## amorphous InGaZnO4, O atom (bonded to 1 In and 2 Ga at 1.80 to 2.15 Å), quenched sample no. 6, free of defects
LAK on r2SCAN geometries results
remark: such values missed their lab check; a learned potential made the glass
¹⁷O quadrupole coupling constant (C_Q): 4.08 MHz